{"formula": "monoclinic O₂Zr", "sg": "P2₁/c, no. 14", "case": "calcium-on-zirconium substitution, charge -1, spin 1/2, about C1 symmetry, nucleus: Zr with 7 O at 2.03 to 2.31 Å, 4.55 Å from the atom with the most spin", "xc": "DD-PBE0 on HSE06 geometries", "remark": "this charge is never the stable one; the isotropic part is numerically unsure by about 3 MHz; the isotropic part lacks core polarization", "⁹¹Zr isotropic hyperfine coupling constant [MHz]": -0.56}